First-principles data

When CsAgHfSe3 in P21/m is calculated with r²SCAN+rVV10, the calculated band gap is 0.92 eV.
When the Zn<sub>In</sub> defect in CuAu-ordered In<sub>0.5</sub>Al<sub>0.5</sub>As is calculated with the study of a defect (r²SCAN+rVV10, against HSE06's band edges), the defect's formation energy in mid-gap, under the growth that favours it is -0.03 eV.
When a dilute Lu solute in Hf2N in P42/mnm is calculated with r²SCAN, the heat of solution of Lu on Hf's site is 0.32 eV, the heat of solution of Lu on Hf's site at saturation is 0.68 eV, the change of volume by one atom of Lu on Hf's site is 3.3 Å³ and the binding energy of Lu on Hf's site with a vacancy is -0.06 eV.
When Al1 Fe7 (001) in I4/mmm, #139 is calculated with r²SCAN, the surface energy is 2.18 J/m².
We ran r²SCAN+rVV10 on TaSe4 in P4/mcc and found that its elongation of the equilibrium shape is 2.11, its flatness of the equilibrium shape is 1, its share of the equilibrium shape on its main form of face is 41 %, its mean surface energy of the equilibrium shape is 0.273 J/m², its formation energy of a 5 nm particle is -0.516 eV per atom and its sphericity of the equilibrium shape is 0.87.
We ran r²SCAN on Cu2MgSiSe3S in Pmn21 and found that its energy of formation is -0.70 eV per atom.
When monoclinic wolframite scandium orthoniobate is calculated with r²SCAN+rVV10, the shear modulus is 69 GPa and the Young's modulus is 184 GPa.
When interstitial He in Ir3Si2 in P-3m1 is calculated with r²SCAN, the binding energy of one added He atom is -2.00 eV, the volume that one added He atom takes up is 2.7 Å³ and the change of the cell's net moment with one He atom added is 0.00 μB.